- ZrTi2VN4 (space group R-3m), sulfur at the nitrogen position (S_N) (next to 3 Ti and 3 Zr), 1 out of 16: r²SCAN lattice parameter a 3.084 Å, cell length c 30.17 Å, average bond length at the dopant site (6 nearest neighbors) 2.410 Å, relative variation of the volume per atom 4.728 %